Sc₂PtIn intermetallic (#123)
functional: r2SCAN
colour CIELAB (L*): 74
colour CIELAB (a*): 2
colour CIELAB (b*): 6
colour CIELAB (C*): 6